With r²SCAN, we obtain for sodium scandium sulfide (NaScS2) [R-3m, rhombohedral] a heat of formation of -2.02 eV per atom.
Calculations on the Ba-Ag-Au-Pb compound Ba2AgAuPb6 [Amm2, orthorhombic] with r²SCAN yield a heat of formation of -0.43 eV per atom.
With r²SCAN, we obtain for the Mg-Au-Al compound MgAu2Al2 [P-3m1, trigonal] a heat of formation of -0.49 eV per atom.
Calculations on thorium zirconium nitride (ThZrN2) [R-3m, rhombohedral] with r2SCAN+rVV10 yield a heat of formation of -1.88 eV per atom.
In experiments on BaTiO3 (P4mm), the formation enthalpy is -1659.8 kJ/mol (298 K). With r²SCAN, we obtain for tetragonal perovskite barium titanium oxide a heat of formation of -3.41 eV per atom.
With r²SCAN, we obtain for HoBiCd2O6 [R3] a heat of formation of -1.84 eV per atom.
With r²SCAN, we obtain for PtThTe [I4/mmm] a heat of formation of -1.26 eV per atom.
With r²SCAN, we obtain for the Sc-V-Ni compound ScVNi6 [P6_3/mmc, hexagonal] a heat of formation of -0.30 eV per atom.
With r²SCAN, we obtain for Th2GeO2 [I4/mmm, tetragonal] a heat of formation of -2.78 eV per atom.
Experimentally, As2Te3 (C2/m) has a formation enthalpy of -9 kcal/mol (298 K). With optB86b-vdW, we obtain for β-arsenic(III) telluride a heat of formation of -0.01 eV per atom.
Calculations on BaPdH3 [I4/mcm] with PBEsol yield a heat of formation of -0.56 eV per atom.
Calculations on the Ta-Au compound TaAu2 [I4/mmm, tetragonal] with r²SCAN yield a heat of formation of -0.08 eV per atom.
Calculations on KHfSeS [P21/m] with r2SCAN+rVV10 yield a heat of formation of -1.60 eV per atom.
With r²SCAN, we obtain for SrIrIn5 [P4/mmm] a heat of formation of -0.40 eV per atom.
With r2SCAN+rVV10, we obtain for stannite copper cadmium germanium selenide [I-42m, tetragonal] a heat of formation of -0.40 eV per atom.
With r2SCAN+rVV10, we obtain for Li3Be2I7 [C2/m] a heat of formation of -0.96 eV per atom.